First-principles data

| Crystal | System | Functional | Remark | Adsorption energy of the reacted state relative to the gas-phase molecule (negative if exothermic) [eV] |
|---|---|---|---|---|
| Cl2 adsorbed on Si(100)-(2×1), with one F on each dimer atom | coverage 0.85 per nm², reacted: split into 2 × Cl (on Si), 1 Cl-Cl bond opened | ωB97M-V//r²SCAN+rVV10 | not checked against measurements; other products may be lower | -3.99 |
| BCl3 on a-SiO2 with 2.1 OSiMe3 and 2.1 OH per nm² | coverage 0.69 per nm², reacted: split into BCH3Cl2 (with CH3 from the surface, unbound) and Cl (on Si), 1 B-Cl bond opened | rev-vdW-DF2//r²SCAN+rVV10 | not checked against measurements; one small patch, and a learned potential made the glass; the surface is metastable, as it has a lower form; other products may be lower | -0.83 |